Calculated properties

Within LAK + Boltzmann transport, FeB-type TiSi(010) with a flat, clean surface (primitive surface cell) (remark: the same calculation in r2SCAN missed its lab check on pure metals) is found to have a diffuse scattering fraction 1 - p (0 for specular scattering) of 0.341, a direction-averaged (ρ − ρ$_{bulk}$)·d per surface of a thick film of 21.92 μΩ cm nm, a resistivity increase due to surface scattering times film thickness, per surface, for thick films carrying current along [001] of 26.38 μΩ cm nm, a resistivity increase due to surface scattering times film thickness, per surface, for thick films carrying current along [100] of 17.57 μΩ cm nm, a fraction of drift momentum lost in electron scattering, 1 - p, before relaxation (0 if specular) of 0.342 and a surface-scattering contribution to the resistivity–thickness product per surface, thick-film limit, for fully diffuse scattering (p = 0) of 64.30 μΩ cm nm. Within r2SCAN + Boltzmann transport, Si-term. C40-NbSi$_{2}$(10$\bar{1}$0), clean flat surface (cut with its top layer 0.66 Å above the next (Si) layer, termination variant 1, primitive surface cell) (remark: this method missed its lab check on pure metals) is found to have a diffuse scattering fraction 1 - p (0 for specular scattering) of 0.316, a direction-averaged (ρ − ρ$_{bulk}$)·d per surface of a thick film of 10.24 μΩ cm nm, a resistivity increase due to surface scattering times film thickness, per surface, for thick films carrying current along [1$\bar{2}$10] of 9.94 μΩ cm nm, a resistivity increase due to surface scattering times film thickness, per surface, for thick films carrying current along [0001] of 10.50 μΩ cm nm, a fraction of drift momentum lost in electron scattering, 1 - p, before relaxation (0 if specular) of 0.292 and a surface-scattering contribution to the resistivity–thickness product per surface, thick-film limit, for fully diffuse scattering (p = 0) of 32.40 μΩ cm nm.